optB86b-vdW predicts that strontium hydride fluoride in P4₂/mmc, no. 131 has a mass per unit volume of 3.65 g/cm³ and an energy above the lowest-energy combination of other phases of 19 meV per atom.